Calculations on a top Zr atom (originally bonded to 6 F) carrying 1 acac (the surface has 1 F fewer) on (-111) face of β-ZrF4 (1.80 nm² cell) with r2SCAN+rVV10 yield an atomic charge of Zr from Bader analysis of 2.86 e, an overall QTAIM (Bader) charge of the ligands of -0.54 e, an outward displacement Δz of the zirconium atom of 0.12 Å, a bond length from the Zr atom to its nearest bonded surface atom of 2.05 Å and a number of remaining Zr–surface bonds of 5.

With r2SCAN+rVV10, we obtain for a substitutional Zr impurity at the Mo site in 2H-molybdenum ditelluride (P63/mmc) a net atomic charge of Zr from Bader analysis, defect charge state 0 of 1.58 e, a net atomic charge of Zr from Bader analysis, defect charge state -1 of 1.56 e and a net atomic charge of Zr from Bader analysis, defect charge state -2 of 1.53 e.

With r2SCAN, we obtain for a substitutional Zr impurity at the Hf site in ferroelectric orthorhombic hafnia (remark: this charge state isn't settled) a net atomic charge of Zr from Bader analysis, defect charge state +2 of 2.67 e.

Calculations on a substitutional Zr impurity at the Mo site in 2H-molybdenum diselenide (P63/mmc) with r2SCAN+rVV10 (remark: this charge state isn't settled) yield a net atomic charge of Zr from Bader analysis, defect charge state 0 of 1.78 e.

With r2SCAN, we obtain for a substitutional Zr impurity in silicon (Si) (remark: may be far off, from a poor partition) a net atomic charge of Zr from Bader analysis, defect charge state +2 of 1.47 e, a net atomic charge of Zr from Bader analysis, defect charge state +1 of 1.41 e and a net atomic charge of Zr from Bader analysis, defect charge state 0 of 1.37 e.

Calculations on a top Zr atom (originally bonded to 6 O) on bare monoclinic ZrO2(-111) (1.33 nm² cell) with r2SCAN+rVV10 yield an atomic charge of Zr from Bader analysis of 2.65 e and a bond length from the Zr atom to its nearest bonded surface atom of 1.98 Å.

Calculations on a top Zr atom (originally bonded to already come out onto the surface, 6.4 Å from its site, and has 6 F) carrying 2 acac (the surface has 2 F fewer) on fluorinated (-111)-oriented slab of monoclinic ZrO2 with 18.0 × 10¹⁴ fluorine atoms per cm² (in a rebuilt form of the surface, 1.33 nm² cell) with r2SCAN+rVV10 (remark: crowded by its periodic images; includes a rearrangement of the surface; the surface has many rebuilt forms, and lower ones may exist; the surface is metastable, as it has a lower form) yield an atomic charge of Zr from Bader analysis of 2.77 e, an overall QTAIM (Bader) charge of the ligands of -1.08 e, an outward displacement Δz of the zirconium atom of 0.06 Å, a bond length from the Zr atom to its nearest bonded surface atom of 2.12 Å and a number of remaining Zr–surface bonds of 3.

Calculations on a top Zr atom (originally bonded to 6 F) carrying 3 OCH3 (the surface has 3 F fewer) on (100) face of β-ZrF4 (1.54 nm² cell) with r2SCAN+rVV10 (remark: a state may be metastable) yield an atomic charge of Zr from Bader analysis of 2.74 e, an overall QTAIM (Bader) charge of the ligands of -1.78 e, an outward displacement Δz of the zirconium atom of 0.06 Å, a bond length from the Zr atom to its nearest bonded surface atom of 2.09 Å and a number of remaining Zr–surface bonds of 3.

With r2SCAN, we obtain for a substitutional Zr impurity at the Zn site in zinc selenide (ZnSe) a net atomic charge of Zr from Bader analysis, defect charge state +2 of 2.01 e, a net atomic charge of Zr from Bader analysis, defect charge state +1 of 1.74 e and a net atomic charge of Zr from Bader analysis, defect charge state 0 of 1.42 e.